When the (100) facet of orthorhombic Bi2CdCa2 (Cmc21) (slab thickness = 9.5 Å) is calculated with HISS, the electron affinity (EA) is 3.51 eV.
We ran HSE06 hybrid DFT on a strontium substitutional on lanthanum (Sr_La) in tetragonal Al2ZnLaSi (I4mm) (sublattice concentration 1/9) and found that its D(E) averaged from about 0.4 eV below to about 0.4 eV above E_F is 0.371 states/eV per atom.
When MgCu2GeO4 (I-4) is calculated with DFT-LDA, the volume per atom is 11.4 Å3/atom.
When a calcium substitutional on copper (Ca_Cu) in auricupride (Cu3Au) (sublattice concentration 1/24) is calculated with GGA-PBEsol, the D(E) averaged from about 0.4 eV below to about 0.4 eV above E_F is 0.308 states/eV per atom.
When the (100) facet of tetragonal Mn2ErGe2 (I4/mmm) (slab thickness = 7.8 Å) is calculated with GGA-PBEsol, the D(E) averaged from about 0.2 eV below to about 0.2 eV above E_F is 1.803 states/eV per atom, the spin polarization around the Fermi energy is -70.31 % and the largest local spin magnetic moment μ_spin is 2.672 Bohr magnetons.
When the (110) surface of TiRhAs (F-43m) (6.2 Å film) is calculated with N12-SX, the ionization energy is 4.03 eV.
We ran GGA-PBEsol on the (10-10) facet of hexagonal GaIr3Y2 (P63/mmc) (slab thickness = 14.2 Å) and found that its D(E) averaged from about 0.2 eV below to about 0.2 eV above E_F is 0.647 states/eV per atom.
We ran vdW-DF2 on monoclinic Al6ScZrHf2 (C2) and found that its D(E) averaged from about 0.4 eV below to about 0.4 eV above E_F is 0.641 states/eV per atom.
We ran r2SCAN meta-GGA on a (110) film of Fe5CoNi4 (about 8 Å thick ({310} on the underlying tetragonal axes), with Pt for the outermost Fe) and found that its E_vac − E_F is 4.55 eV.
We ran r²SCAN+SOC on cubic TaTi3N (Pm-3m) and found that its D(E) averaged from about 0.4 eV below to about 0.4 eV above E_F is 0.587 states/eV per atom.
We ran HSE06 hybrid DFT on orthorhombic PdK2Te2 (Immm) (remark: doubtful: it includes the strain energy of another functional's geometry) and found that its enthalpy of formation is -0.97 eV/atom.
We ran HSE06 hybrid DFT on a sulfur substitutional on nitrogen (S_N) (site 3 of 3) in hexagonal Mo3Nb2N5 (P-6m2) (sublattice concentration 1/20) and found that its ΔE_sub is 1.07 eV.
We ran HSE06 hybrid DFT on Ga substituting for Pt in Sc4Pt2PdCu (R-3m) (1 in 8) and found that its D(E) averaged from about 0.4 eV below to about 0.4 eV above E_F is 0.454 states/eV per atom.
We ran HSE06 hybrid DFT on the (010) facet of orthorhombic NbCuK2Se4 (Fddd) (slab thickness = 13.4 Å) and found that its specific surface energy is 0.19 J/m^2.
When the (10-10) surface of BaAu5 (P6/mmm) (4.0 Å film) is calculated with r²SCAN+rVV10 (remark: doubtful), the D(E) averaged from about 0.2 eV below to about 0.2 eV above E_F is 0.354 states/eV per atom.
We ran EV93 on the (001) facet of orthorhombic In2Au3Pd6Sb (Immm) (slab thickness = 12.9 Å) and found that its E_vac − E_F is 4.09 eV.